Calculated properties

[r2SCAN] TiTaC2 (space group P4/mmm): formation energy = -0.90 eV/atom
[r²SCAN+rVV10] TiAlN2(001) [rock salt (100)] on BiNbO4(010) (remark: this method failed a lab check: work of separation): work of separation W_sep = 1.21 J m⁻²